DFT results

Ba3MnSe5 in I4/mcm by r²SCAN+rVV10 => density 5.32 g/cm^3, energy above the lowest-energy combination of other phases 81 meV/atom, energy of cohesion 4.39 eV atom⁻¹
NiNaCs2F6 in C2/m by r²SCAN+U => theoretical energy gap 1.02 eV
NaTcO5P in Pna21 by r²SCAN => ΔHf -2.06 eV atom⁻¹
MgI2O7 in Pmn21 by HSE06 => theoretical minimum direct band gap 3.73 eV